Computed values

## 4-layer MoSe<sub>2</sub> slab with stacking order AbA BcB CaC AbA, stacking listed bottom to top, anions in uppercase, symmetric dual-gate doping, electronic temperature 300 K, fixed atomic positions
rev-vdW-DF2 results
remark: not checked against measurements
p_1/p<sub>tot</sub> (layers numbered from the bottom) at hole doping p<sub>tot</sub> = 3×10¹³ cm⁻²: 0.12
p_2/p<sub>tot</sub> (layers numbered from the bottom) at hole doping p<sub>tot</sub> = 3×10¹³ cm⁻²: 0.27
p_3/p<sub>tot</sub> (layers numbered from the bottom) at hole doping p<sub>tot</sub> = 3×10¹³ cm⁻²: 0.37
p_4/p<sub>tot</sub> (layers numbered from the bottom) at hole doping p<sub>tot</sub> = 3×10¹³ cm⁻²: 0.25
p_1/p<sub>tot</sub> (layers numbered from the bottom) at hole doping p<sub>tot</sub> = 1×10¹³ cm⁻²: 0.05
p_2/p<sub>tot</sub> (layers numbered from the bottom) at hole doping p<sub>tot</sub> = 1×10¹³ cm⁻²: 0.25

## WSe<sub>2</sub> (3 ML, layer sequence AbA BcB AbA), stacking listed bottom to top, anions in uppercase, symmetric dual-gate doping, electronic temperature 300 K, fixed atomic positions
LDA results
remark: not checked against measurements
p_1/p<sub>tot</sub> (layers numbered from the bottom) at hole doping p<sub>tot</sub> = 3×10¹³ cm⁻²: 0.22
p_2/p<sub>tot</sub> (layers numbered from the bottom) at hole doping p<sub>tot</sub> = 3×10¹³ cm⁻²: 0.57
p_3/p<sub>tot</sub> (layers numbered from the bottom) at hole doping p<sub>tot</sub> = 3×10¹³ cm⁻²: 0.22
p_1/p<sub>tot</sub> (layers numbered from the bottom) at hole doping p<sub>tot</sub> = 1×10¹³ cm⁻²: 0.20
p_2/p<sub>tot</sub> (layers numbered from the bottom) at hole doping p<sub>tot</sub> = 1×10¹³ cm⁻²: 0.60
p_3/p<sub>tot</sub> (layers numbered from the bottom) at hole doping p<sub>tot</sub> = 1×10¹³ cm⁻²: 0.20